Computed values

Calculations on neutral S on the Se site (SSe) (site 7 of 7) in ordered ZnS0.125Se0.875 in R3m (48-atom cell) with HSE06 yield a mean radial shift ⟨Δr⟩ of the defect's first neighbours (negative if inward) of -0.087 angstrom and a maximum host-atom displacement of 0.098 angstrom. With r²SCAN, we obtain for neutral Ta on the Ti site (TaTi) (next to 6 Ta, 4 Ti and 4 W) in W2Ta5Ti5 in C2/m (36-atom cell) a mean radial shift ⟨Δr⟩ of the defect's first neighbours (negative if inward) of 0.005 angstrom and a maximum host-atom displacement of 0.032 angstrom. With rVV10, we obtain for Sb substituting for S in Hf3SSe3Te2 in P3m1 (1 in 4) a substitution energy of 2.90 eV. Calculations on the (100) surface plane of ordered CdS0.6Se0.4 in Immm (3.9 Å film) with PET-MAD-S 1.6 (machine-learned potential) yield a surface energy γ of 0.42 J/m². Calculations on the (001) surface plane of IrRu in Pmma (4.7 Å film) with HISS yield a WF of 5.48 eV. With r2SCAN+rVV10+SOC, we obtain for Pd-site Li (LiPd) in Pd2Ti in I4/mmm (1 in 18) an average DOS within approximately ±0.4 eV of the Fermi level of 0.576 states/eV per atom. With MS-B86bl, we obtain for a 2D slab of ordered Hf0.75Ti0.25Te2 in R-3m (3 layers) (remark: doubtful) an average DOS within approximately ±0.2 eV of the Fermi level of 0.234 states/eV per atom. Calculations on the (010) surface plane of MoW2Nb2Ta in Amm2 (6.8 Å film) with r²SCAN yield a surface energy γ of 2.98 J/m². Calculations on As-site Te (TeAs) (next to 1 Al and 3 Ga) in Al4Ga2N3As3 in P3m1 (1 in 9) with HSE06 (remark: doubtful: it includes the strain energy of another functional's geometry) yield a substitution energy of 1.52 eV. Calculations on the (001) surface plane of K2TeBr4I2 in C2/m (6.4 Å film) with PBEsol yield a valence band maximum below the vacuum level of 5.98 eV. Calculations on InGa4Fe in I4/mcm with PBEsol yield a magnetization M of 0.18 Bohr magnetons per atom. With SCAN+rVV10, we obtain for a neutral Rb-site vacancy (VRb) in ordered K0.5Rb0.5UO3 in Fm-3m (40-atom cell) a total magnetic moment per cell of 7 Bohr magnetons and a largest single-site spin moment (m_max) of 0.940 Bohr magnetons. Calculations on Zr substituting for Hf in VHf2TaC4 in R-3m (1 in 8) with optB88-vdW yield an average DOS within approximately ±0.4 eV of the Fermi level of 0.339 states/eV per atom. With HSE06, we obtain for P substituting for Sb (next to 1 Al, 2 Ga and 1 In) in InGa4AlSb6 in P2 (1 in 24) a computed max. energy gap near E_F of 0.826 eV and a computed E_gap (HOMO-LUMO) of 0.826 eV. Calculations on a neutral Mg-site vacancy (VMg) in ordered Ba1.5Ca0.5Mg in P4/mmm (24-atom cell, from the pure elements) with r²SCAN yield a formation enthalpy of 0.60 eV. With r²SCAN, we obtain for the (110) surface plane of ordered Hg0.5Zn0.5S0.5Se0.5 in P2221 (16.3 Å film) a surface energy γ of 0.27 J/m². With HSE06, we obtain for S-site Te (TeS) (site 4 of 4) in PdK4P2S8 in P-1 (1 in 16) a computed max. energy gap near E_F of 2.510 eV and a computed E_gap (HOMO-LUMO) of 2.510 eV. Calculations on Cu6Ni in P-1 with GFN1-xTB (tight binding) yield an atomic volume of 13.7 Å³ per atom. Calculations on BiCuSr in R3m with PBEsol yield a K_0 of 42 GPa. Calculations on a neutral W interstitial (W_i) in hP16-WB3 (48-atom cell, B-rich) with r²SCAN yield a formation enthalpy of 2.78 eV. Calculations on the (110) surface plane of AuMoTi2 in P4/mmm (4.5 Å film) with r²SCAN yield a WF of 4.22 eV. Calculations on Ni-site Al (AlNi) (next to 6 Cu and 6 Ni) in Cu2NiCo in P3m1 (25% Al) with optB86b-vdW yield an average DOS within approximately ±0.4 eV of the Fermi level of 0.707 states/eV per atom, a spin polarisation near the Fermi level of -32.74 %, a total magnetic moment per cell of 7.101 Bohr magnetons and a largest single-site spin moment (m_max) of 1.619 Bohr magnetons. Calculations on ordered BaAg2SnSe0.5S2.5Te in P1 with r²SCAN (remark: doubtful: it includes the strain energy of another functional's geometry) yield a ΔH_mix relative to BaAg2SnSe3Te (P1) and BaAg2SnS3Te (P1) of 1.532 meV atom⁻¹. Calculations on the (110) surface plane of Mo4Nb5 in I4/mmm (20.4 Å film) with HSE06 yield a WF of 4.59 eV.